First-principles data

[MS-B86bl] Al₃Au₅ [P4/mmm, tetragonal]: theoretical band gap = 0.0 eV
[r2SCAN] YAlO3 [Pnma], -1.6% biaxial strain in the (001) plane: longest Y–neighbour distance in the first coordination sphere = 2.564 Å, strain perpendicular to the (001) plane = 1.143 %
[PBEsol] B2 TiRu [Pm-3m], +2.25% shear strain between [001] and [110] (remark: without LO-TO splitting): ω_max(Γ) = 236 cm^-1
[PET-OMAD-S (machine-learned potential)] Zr2PtPdSi2 [Pmn21]: bulk elastic modulus = 168 GPa